Computed values

## indium nitride, (10-10) facet, 15.3 Å thick film
r2SCAN meta-GGA results
ionization potential (IP): 5.22 eV